DFT results

The band of the bend of CH bonded to two C and Ru (the 5th highest in wavenumber of 6 such; 2 modes per cell) at the reacting site after the step RuCp2 → Ru(C5H5)* + C5H5* on bare Al(111) (1.1 nm² cell) was studied in r2SCAN+rVV10 (remark: such values missed their lab check in r2SCAN+rVV10; the product may have lower forms), where its intensity-weighted mean harmonic frequency equals 888 cm^-1. Within PBEsol on HSE06 geometries, the La–Cu complex (La(Hf)–Cuᵢ) in monoclinic hafnium(IV) oxide (P2₁/c) (charge -1, spin 1/2, about C1 symmetry, nucleus: Cu with 3 O at 1.94 to 2.23 Å and 4 Hf at 2.59 to 2.77 Å, part of the defect and with the most spin) (remark: this charge is never the stable one) is found to have a Voronoi spin population of the atom of 0.261 electrons. Within r2SCAN molecular dynamics, the recoil ejection of SiF from the surface of (111) face of silicon with F at a coverage of 0.9 nm⁻² substituting for Cl in an original termination of one Cl per outermost atom (kick along the outward normal to the group SiF as a whole, which has 3 Si-Si bonds to the surface and whose Si lies 2.07 Å below the highest atom, 1.15 nm² cell at 0 K) (remark: this method missed its lab check on differences between elements' cohesive energies; the threshold for a recoil of one of its atoms alone could be quite different) is found to have a threshold recoil energy of 7.38 eV and a ratio of threshold recoil energy to frozen-atom removal energy of 1.19. Within r2SCAN ΔSCF, a Ti-for-Mo substitution (Ti(Mo)) in 2H-moly disulfide (2H polytype, at the measured lattice, charge 0, atom: Ti with 6 S at 2.40 to 2.41 Å, part of the defect) (remark: such values missed their lab check, which had only other elements; less sure, as charge may have moved towards the hole) is found to have a Ti 2p BE shift referenced to the titanium-on-molybdenum defect with charge -2 of 0.82 eV and a final-state contribution to the Ti 2p core-level shift relative to Ti on the Mo site in charge state -2 of -0.11 eV. A surface In atom (bonded to 5 O, and to O of the adsorbate; 0.9 Å below the adsorbate-free surface's top heavy atom) beside intact adsorbed acetic acid on bare (111) surface of cubic bixbyite In₂O₃ (coverage 0.56 per nm²) was studied in HSE06 ΔSCF on r2SCAN+rVV10 geometries (remark: its calibration, in a metal, may not carry over; at best metastable, as a reacted form is lower), where its In 3d5/2 BE (vs. E_vac of the adsorbate-free surface, one-point calibration to experiment) equals 449.10 eV. Within r2SCAN+rVV10//rev-vdW-DF2, AlI₃ adsorbed on Al/Ni-terminated NiAl(110) precovered with 3.0 ethylcyclopentadienyl groups per square nanometre (1.64 nm² cell) (remark: the same calculation in rev-vdW-DF2 missed its lab check on clean surfaces; an adsorbed state may be short-lived; it may split as it lands; the clean surface's cell may differ in width; it binds differently on the clean surface) is found to have an adsorption energy penalty vs. the clean surface (positive = weaker binding) of 0.53 eV. an excess bromine atom in a-Ta₃₆Si₁₄N₅₀ (mean over cells) was studied in r2SCAN (remark: not checked against measurements; a most stable site has a host atom moved to another place, and a lower one may have been missed; the glass itself settled at a site, which makes this unsure; a learned potential made the glass), where its zero-point shift in the most-stable-site solution energy relative to Br₂(g) equals 0.02 eV. the elementary step AlH(CH₃)Cl* → Al(CH₃)Cl* + H* on the Al/Cu-terminated η2-CuAl(001) surface, with cell axes ordered b < c < a was studied in r2SCAN+rVV10//rev-vdW-DF2 (remark: the same calculation in rev-vdW-DF2 missed its lab check), where its forward barrier Ea,fwd, referenced to the adsorbed reactant equals 0.86 eV and its saddle-point energy with respect to the gaseous reactant equals -1.41 eV. the reaction Rh(acac)(cod)* → Rh(cyclo[CH2CH2CHCHCH2CHCHCH])(acac)* + H* on Rh(111) precovered with 5.7 CO per nm² (1.57 nm² cell, acac: acetylacetonate, cod: 1,5-cyclooctadiene) was studied in harmonic transition-state theory on RPBE//rev-vdW-DF2 (remark: may be too fast, as any rise to the separated fragments isn't counted; the reactant is unbound in this method, so this means little), where its 200 °C forward rate constant, log10(k/s⁻¹) equals 2.4, its 300 °C forward rate constant, log10(k/s⁻¹) equals 4.2 and its 400 °C forward rate constant, log10(k/s⁻¹) equals 5.5. Within r2SCAN on HSE06 geometries, the N–Si complex (N(O)–Si(Hf)) in hafnium zirconate (HfZrO₄) (Pc) (polar orthorhombic phase, Hf and Zr in alternate (001) planes, charge 0, spin 1/2, on the O site with 2 Hf and 1 Zr at a mean 2.11 Å, about C1 symmetry, nucleus: O with 1 Si at 1.98 Å, 2 Zr at 2.15 to 2.31 Å and 1 Hf at 2.18 Å, 2.64 Å from the atom with the most spin) (remark: this charge is never the stable one; in a test radical the isotropic part was over 25% off the all-electron value) is found to have an isotropic ¹⁷O hyperfine constant A_iso of -9.76 MHz and a ¹⁷O dipolar hyperfine coupling T (A∥ = a_iso + 2T) of -4.39 MHz. The reaction H(g) + SiH2Cl* → SiH2* + HCl(g) (abstraction by a radical) at a surface Si atom on otherwise H-covered 4H-SiC(0001) (a neighbouring Si bears H, 0.98 nm² cell) was studied in rev-vdW-DF2//r2SCAN+rVV10 (remark: r2SCAN+rVV10 missed its lab check on barriers), where its forward reaction barrier from the adsorbed state equals 0.20 eV, its energy of the transition state above the separated reactants equals 0.17 eV, its Ea,rev (from adsorbed products) equals 0.59 eV and its overall energy barrier including desorption (largest rise from any state to a later one) equals 0.20 eV. Within rev-vdW-DF2, Si₂H₆ adsorbed on the Si-terminated HfSi(210) surface (b < c < a) (remark: an adsorbate has partly split) is found to have a ZPE change on adsorption of 0.04 eV, a net Bader charge of the adsorbate of -0.88 e and an adsorption-induced work function change at a coverage of one adsorbate per 1.07 nm² of 0.40 eV.